Calculated properties

crystal	symmetry	system	functional	remark	surface energy σ [J m⁻²]	expt.
tetragonal IrLi$_{4}$O$_{5}$(001) surface	I4/m	slab thickness = 7.8 Å	HSE06	doubtful: it includes the strain energy of another functional's geometry	0.88	-
cubic strontium hexaboride(110) surface	Pm-3m	slab thickness = 8.9 Å	PBEsol	-	3.04	-
Y3CoTe	P21/m	(110) surface, 3.5 Å film	vdW-DF2	doubtful: it includes the strain energy of another functional's geometry	0.76	-
hexagonal Al$_{3}$RhSn$_{2}$Y$_{3}$(10-10) surface	P-62m	slab thickness = 18.6 Å	PBEsol	-	1.16	-
tetragonal Cu$_{2}$GaGeLa(100) surface	P4/nmm	slab thickness = 4.2 Å	r²SCAN+SOC	doubtful: it includes the strain energy of another functional's geometry	1.34	-
VP4	C2/m	(001) surface, 4.9 Å film	r2SCAN	-	1.62	-
orthorhombic GeTiV(100) surface	Pnma	slab thickness = 13.2 Å	MACE-MPA-0 (machine-learned potential)	-	2.31	-
tetragonal silver tetraiodomercurate(101) surface	I-42m	slab thickness = 11.3 Å	HSE12s	doubtful: it includes the strain energy of another functional's geometry	0.07	-
rhombohedral AsLaSbY(11-20) surface	R3m	slab thickness = 4.3 Å	r2SCAN	-	0.93	-
trigonal CoNi(10-11) surface	P-3m1	slab thickness = 6.2 Å	HSE06	doubtful: it includes the strain energy of another functional's geometry	1.98	-
cubic Mo$_{3}$Nb(110) surface	Fm-3m	slab thickness = 6.7 Å	HSE06	doubtful: it includes the strain energy of another functional's geometry	3.28	-
cubic In$_{2}$NY$_{6}$(111) surface	Fm-3m	slab thickness = 22.1 Å	vdW-DF2	doubtful: it includes the strain energy of another functional's geometry	0.86	-
monoclinic Ca$_{2}$LaO$_{6}$Sb(001) surface	P2$_{1}$/c	slab thickness = 8.2 Å	HISS+SOC	doubtful: it includes the strain energy of another functional's geometry	1.24	-
orthorhombic ordered Mg$_{0.2}$Zn$_{0.8}$O(010) surface	Immm	slab thickness = 6.4 Å	LDA	doubtful: the cell isn't fully relaxed	0.98	-
rhombohedral zinc selenide(11-20) surface	R3m	slab thickness = 10.0 Å	HSE06	-	0.34	ZnSe (F-43m): surface energy 0.6 J/m² ((110) face, fracture energy, fracture experiments)
trigonal Br$_{2}$ClCs$_{3}$(10-10) surface	P-3m1	slab thickness = 4.3 Å	PBEsol+D3(BJ)	doubtful: it includes the strain energy of another functional's geometry	0.31	-
YbFe2Ge2	I4/mmm	(100) surface, 3.9 Å film	SevenNet-l3i5 (machine-learned potential)	-	1.24	-
orthorhombic FeIr$_{4}$Ru(110) surface	Pmmm	slab thickness = 4.4 Å	MACE-MPA-0 (machine-learned potential)	-	2.39	-
tetragonal Pd$_{2}$Ta(001) surface	I4/mmm	slab thickness = 8.4 Å	r²SCAN+SOC	-	2.23	-
tetragonal Ni$_{4}$Rh(110) surface	I4/m	slab thickness = 7.9 Å	r2SCAN	-	2.58	-
tetragonal AgAuGe$_{2}$La(100) surface	I-4m2	slab thickness = 8.7 Å	HISS	doubtful: it includes the strain energy of another functional's geometry	1.24	-
trigonal Bi$_{2}$CaZn$_{2}$(10-11) surface	P-3m1	slab thickness = 10.4 Å	r²SCAN+SOC	doubtful: it includes the strain energy of another functional's geometry	0.29	-
Cu2Al	P-3m1	(10-10) surface, 3.6 Å film	HSE06	doubtful: it includes the strain energy of another functional's geometry	1.55	-
tetragonal CaPb(110) surface	P4/mmm	slab thickness = 15.1 Å	HSE06	doubtful: it includes the strain energy of another functional's geometry	0.49	-